With r2SCAN, we obtain for F on O's site in amorphous InGaZnO4 (cooled at 270 K/ps) (at an O site originally bonded to Ga at 1.88 Å, In at 2.08 Å, Zn at 2.28 Å, In at 2.36 Å) (remark: a learned potential made the glass; not checked against measurements; one site in one model; includes a lasting rearrangement of the glass) a Fermi level, counted upwards from the conduction band minimum, at which the ion takes two electrons and parts into a neutral O vacancy and a distant ion (charge +1) of 0.42 eV. Calculations on chlorine substituting for oxygen in amorphous gallium zinc oxide with Ga:Zn = 1:1 (site: O, original bonds: O–Ga 1.84 Å, O–Ga 1.89 Å, O–Zn 1.91 Å) with HISS (remark: a learned potential made the glass; not checked against measurements; one site in one model; includes a lasting rearrangement of the glass) yield a Fermi level, counted upwards from the conduction band minimum, at which the ion takes two electrons and parts into a neutral O vacancy and a distant ion (charge +1) of -0.26 eV. Calculations on substitutional Cl at the O site in a-InGaZnO with In:Ga:Zn = 2:3:1 (site: O, original bonds: O–Ga 1.84 Å, O–Ga 1.87 Å, O–In 2.07 Å) with r2SCAN (remark: a learned potential made the glass; not checked against measurements; one site in one model; includes a lasting rearrangement of the glass) yield a Fermi level, counted upwards from the conduction band minimum, at which the ion takes two electrons and parts into a neutral O vacancy and a distant ion (charge +1) of 0.16 eV. Calculations on fluorine substituting for oxygen in amorphous indium gallium oxide with In:Ga = 2:1 (O site, originally CN = 4 with r(O–In) = 2.12, 2.15, 2.24, 2.26 Å) with HSE06 (remark: a learned potential made the glass; not checked against measurements; one site in one model; it settled at another place or with other bonds; includes a lasting rearrangement of the glass) yield a Fermi level, counted upwards from the conduction band minimum, at which the ion takes two electrons and parts into a neutral O vacancy and a distant ion (charge +1) of 1.17 eV. With HISS, we obtain for substitutional F at the O site in a-InGaZnO with In:Ga:Zn = 3:1:2 (O site, originally CN = 4 with r(O–In) = 2.10, 2.18, 2.21, 2.27 Å) (remark: a learned potential made the glass; not checked against measurements; one site in one model) a Fermi level, counted upwards from the conduction band minimum, at which the ion takes two electrons and parts into a neutral O vacancy and a distant ion (charge +1) of 0.48 eV. With HSE06 (relaxed in HSE06), we obtain for Cl on O's site in amorphous In2O3 (at an O site originally bonded to In at 2.09 Å, In at 2.14 Å, In at 2.21 Å, In at 2.27 Å) (remark: a learned potential made the glass; not checked against measurements; one site in one model; a lower form of another sort isn't counted) a Fermi level, counted upwards from the conduction band minimum, at which the ion takes two electrons and parts into a neutral O vacancy and a distant ion (charge +1) of 0.61 eV. With HISS, we obtain for chlorine substituting for oxygen in amorphous indium gallium oxide with In:Ga = 1:5 (site-averaged) (remark: a learned potential made the glass; not checked against measurements; the sites that gave a value needn't be typical) a Fermi level, counted upwards from the conduction band minimum, at which the ion takes two electrons and parts into a neutral O vacancy and a distant ion (charge +1) of 0.15 eV. With HSE06 (relaxed in HSE06), we obtain for substitutional F at the O site in a-InGaZnO with In:Ga:Zn = 1:4:1 (site: O, original bonds: O–Ga 1.83 Å, O–Ga 1.92 Å, O–Ga 2.15 Å) (remark: a learned potential made the glass; not checked against measurements; one site in one model) a Fermi level, counted upwards from the conduction band minimum, at which the ion takes two electrons and parts into a neutral O vacancy and a distant ion (charge +1) of 0.24 eV. With HISS, we obtain for chlorine substituting for oxygen in amorphous gallium zinc oxide with Ga:Zn = 1:5 (fourfold O site in the pristine host, with Ga at 1.82 Å and Zn at 1.94, 2.07 and 2.11 Å) (remark: a learned potential made the glass; not checked against measurements; one site in one model) a Fermi level, counted upwards from the conduction band minimum, at which the ion takes two electrons and parts into a neutral O vacancy and a distant ion (charge +1) of -0.61 eV. With HSE06, we obtain for fluorine substituting for oxygen in amorphous indium gallium oxide with In:Ga = 1:2 (site: O, original bonds: O–Ga 1.88 Å, O–Ga 1.91 Å, O–Ga 1.95 Å) (remark: a learned potential made the glass; not checked against measurements; one site in one model) a Fermi level, counted upwards from the conduction band minimum, at which the ion takes two electrons and parts into a neutral O vacancy and a distant ion (charge +1) of 0.72 eV. Calculations on substitutional Cl at the O site in a-InGaZnO with In:Ga:Zn = 3:2:1 (O site originally coordinated by Ga (1.82 Å), Zn (1.88 Å) and In (2.14 Å)) with HSE06 (remark: a learned potential made the glass; not checked against measurements; one site in one model) yield a Fermi level, counted upwards from the conduction band minimum, at which the ion takes two electrons and parts into a neutral O vacancy and a distant ion (charge +1) of 0.49 eV. Calculations on F on O's site in amorphous In-Ga oxide (In:Ga = 3:1) (at an O site originally bonded to Ga at 1.89 Å, Ga at 1.98 Å, In at 2.15 Å, In at 2.45 Å) with HISS (remark: a learned potential made the glass; not checked against measurements; one site in one model; includes a lasting rearrangement of the glass) yield a Fermi level, counted upwards from the conduction band minimum, at which the ion takes two electrons and parts into a neutral O vacancy and a distant ion (charge +1) of 0.66 eV.